Simulation summary

compound  symmetry  case  method  remark  result
Ca2SnGeSe4  P2/m  Li substituting for Ge, 1 in 4  r2SCAN  -  substitutional energy -2.01 eV
Mg2Al2Se3Te2  P-3m1  two-dimensional (2D) nanosheet, 2L  r2SCAN+D3(BJ)  -  cleavage energy 0.26 J/m²
HfTaAg  P4/nmm  -  r2SCAN  -  lattice constant a 3.410 Å; length of lattice vector c 9.711 Å
Mg4Zn3(0001) surface  P63/m  slab thickness = 4.6 Å  optPBE-vdW  doubtful  work function Φ 4.00 eV
Ta2MoSi2(100) surface  P4/mbm  slab thickness = 6.5 Å  HSE03  -  ionization potential (IP) 4.62 eV
Ba2SnPbRh2Ge4  Amm2  -  PET-OMat-S (machine-learned potential)  -  v_t (polycrystal) 1.966 km/s; Debye characteristic temperature from elastic data 226.7 K
MgHg4Se3STe  C2221  -  SevenNet-0+D3(BJ) (machine-learned potential)  -  E_f -0.39 eV/atom
Y3Sc3In2N8  P2/m  sulfur replacing nitrogen (next to 1 In, 2 Sc and 3 Y), 1 in every 16 substituted  r2SCAN+D3(BJ)-ATM  -  substitutional energy 0.75 eV
Li3SbO4(010) surface  P2/c  slab thickness = 12.2 Å  PBEsol+D3(BJ)  -  ionization potential (IP) 6.29 eV
HgZn7S8  Cm  neutral H interstitial, 32-atom cell, from the pure elements  r2SCAN+D4+SOC  doubtful: it includes the strain energy of another functional's geometry  defect formation energy 1.84 eV
Cs2Zn2STe2(010) surface  C2/m  slab thickness = 11.0 Å  HSE06  -  ionization potential (IP) 4.91 eV
Ac4O4BrCl3  I4mm  -  r2SCAN  -  ω_max(Γ) of the simulation cell 490.6 cm^-1; enthalpy of mixing ΔH_mix from the P4/nmm end members AcOBr and AcOCl 5.157 meV per atom
TiMoSi  Pnma  rhenium replacing molybdenum, 1 in every 8 substituted  PBEsol  -  DOS within ~0.4 eV of E_F 0.567 states/eV per atom
CsAcS2(11-20) surface  R-3m  slab thickness = 4.4 Å  HSE06  -  mean nearest-neighbour (NN) spacing 2.957 Å; film thickness measured between the outermost atomic centers 2.584 Å; minimum distance between any two atoms 2.790 Å
ScVO3(0001) surface  R-3  slab thickness = 9.3 Å  AM05  -  work function Φ 4.47 eV
Ti5TaN6(010) surface  C2/m  slab thickness = 13.5 Å  r2SCAN  -  mean nearest-neighbour (NN) spacing 2.067 Å; film thickness measured between the outermost atomic centers 11.99 Å; minimum distance between any two atoms 1.986 Å
Au8Cu(001) surface  I4/mmm  slab thickness = 5.9 Å  r2SCAN+D3(BJ)  doubtful  work function Φ 5.02 eV
ScCr2Ga4  I4/mmm  -  PBEsol  without LO-TO splitting  top zone-centre optical mode 294 cm^-1
Cd4Se3Te  Pc  bismuth replacing tellurium, 1 in every 4 substituted  r2SCAN  -  cell spin magnetic moment 1 μ_B; maximum local spin moment 0.297 μ_B
NdIrInAl4  P4/mmm  -  SevenNet-l3i5 (machine-learned potential)  -  average volume per atom 19.7 Å³ per atom
anti-CdI2-type Ti2O  P-3m1  boron replacing oxygen, 1 in every 9 substituted  LDA  -  DOS within ~0.4 eV of E_F 0.577 states/eV per atom
Hf7TiC2N2  Pmm2  tungsten replacing hafnium (site 4 of 5), 1 in every 21 substituted  PBEsol  -  DOS within ~0.4 eV of E_F 0.482 states/eV per atom
LiBaSb  P63/mmc  neutral lithium vacancy defect, 24-atom simulation cell, with respect to the elemental phases  GAM  -  defect formation energy 0.75 eV
TiNb2Mo6(010) surface  P-1  slab thickness = 13.3 Å  SevenNet-l3i5 (machine-learned potential)  -  E_surf 2.41 J/m²
LiCuAl2Se4  I-42m  -  PBEsol  doubtful  harmonic mean of the directional hole effective masses 0.578 m_e
HfZrO4  I41/amd  -  HSE12s  -  calculated band gap 5.51 eV
Hf4SbAsP2  P-6m2  -  PET-OMAD-S (machine-learned potential)  -  second-order elastic constant C44 123.8 GPa; polycrystalline Poisson's ratio ν (Hill average) 0.255; longitudinal sound speed in the polycrystalline material 4.705 km/s; v_t (polycrystal) 2.697 km/s; Debye characteristic temperature from elastic data 333.3 K
ZrTaO4(001) surface  P21/c  slab thickness = 7.9 Å  MACE-MPA-0 (machine-learned potential)  -  E_surf 0.84 J/m²
W2AlInO8  Cm  -  PET-OMat-S (machine-learned potential)  doubtful  G_VRH 94.36 GPa; aggregate Young's modulus Y (VRH) 244.2 GPa; ω_max(Γ) of the simulation cell 793.5 cm^-1; enthalpy of mixing ΔH_mix from the C2/m end members WAlO4 and WInO4 8.132 meV per atom; polycrystalline Poisson's ratio ν (Hill average) 0.294; longitudinal sound speed in the polycrystalline material 6.505 km/s
C15 TaV2  Fd-3m  titanium replacing vanadium, 1 in every 16 substituted  HSE06  -  DOS within ~0.4 eV of E_F 1.062 states/eV per atom
Bi2Si3O9  P63/m  S substituting for O (next to 2 Si), 1 in 18  r2SCAN  -  lattice constant a 6.914 Å; length of lattice vector c 9.669 Å; mean distance between the dopant and its 2 nearest neighbours 2.110 Å; change in cell volume per atom 5.865 %
TiTa2Ge6(001) surface  C222  slab thickness = 20.2 Å  PET-OMAD-S (machine-learned potential)  -  E_surf 1.83 J/m²